Computed values

compound, system, theory, remark, result
oxygen incorporated in place of nitrogen in an orthorhombic Hf₀.₅Zr₀.₅O₂ thin-film stack contacted on both sides by TiN(111), "1.2 Å inside the electrode from interface 1, at a site bonded to 6 Ti, 6.3×10¹³ per cm²", LAK, one site in one model; far spins add noise; not checked against measurements, "defect formation energy at the electrode Fermi level, referenced to O₂ and N₂ molecules -1.40 eV"
an O vacancy in a stack of amorphous ZrO2 between TiN(001) electrodes with 5.2 more O per nm², "6.0 Å from the electrode's outer plane at interface 1, in the amorphous ZrO2, at a site bonded to 3 Zr, 8.6×10¹³ per cm²", LAK, one site in one model; the defect moves or rebonds away from this site; includes another atom's leaving its site; includes a wider rearrangement of the stack; a lone defect's would differ; not checked against measurements, "formation energy with the electron reservoir at the electrode Fermi level and O₂ molecules as the atomic reservoir 4.02 eV; energy change for transferring the O from this site into the electrode in place of an inner N, which shifts towards or into the interface (negative when favourable) 4.06 eV; energy change on transferring O from this site to a pre-existing N vacancy in the gate metal (negative if favorable) -0.59 eV; energy to move O from this site to the nearer interface (negative if favorable) 3.04 eV"